Within r2SCAN, LaPdAl3 (space group I4mm, No. 107) is found to have a formation energy from the elements of -0.75 eV/atom.
In3AlN4 (space group I-42m, No. 121) was studied in r2SCAN, where its formation energy from the elements equals -0.45 eV/atom.
BaBi2Mo4O16 (space group C2/c, No. 15) was studied in r2SCAN+rVV10, where its formation energy from the elements equals -2.18 eV/atom.
Heusler Ru2MnSn was studied in r2SCAN, where its formation energy from the elements equals -0.22 eV/atom.
TaPtSi (space group Pnma) was studied in r2SCAN, where its formation energy from the elements equals -0.76 eV/atom.
CoSeO4·5H2O (space group P-1, No. 2) was studied in r2SCAN+rVV10, where its formation energy from the elements equals -1.04 eV/atom.
Zr3NiO (space group Cmcm, No. 63) was studied in PBEsol, where its formation energy from the elements equals -1.38 eV/atom.
Ca2PbO4 (space group Pbam, No. 55) was studied in r2SCAN, where its formation energy from the elements equals -2.36 eV/atom.
Within r2SCAN, calcite-type BaCO3 is found to have a formation energy from the elements of -2.38 eV/atom. Measurements on BaCO3 (Pnma) find a formation enthalpy of -1218.8 kJ/mol (298 K).
Within r2SCAN, monazite-type CaSeO4 is found to have a formation energy from the elements of -1.81 eV/atom. Experiment gives CaSeO4 (phase not stated) a formation enthalpy of -1120 kJ/mol.
SrCuF4 (space group I4/mcm, No. 140) was studied in r2SCAN+U, where its formation energy from the elements equals -3.08 eV/atom.
Within r2SCAN, NaYBeF6 (space group P21/m, No. 11) is found to have a formation energy from the elements of -3.82 eV/atom.
Within r2SCAN+U+rVV10, CaTiF5 (space group C2/c) is found to have a formation energy from the elements of -3.92 eV/atom.
Within r2SCAN+rVV10, CaMgAl (space group Imma) is found to have a formation energy from the elements of -0.21 eV/atom.
Ta5Mo6Fe (space group Immm, No. 71) was studied in r2SCAN, where its formation energy from the elements equals -0.08 eV/atom.
TlMnF6 (space group P-1, No. 2) was studied in r2SCAN+U, where its formation energy from the elements equals -2.37 eV/atom.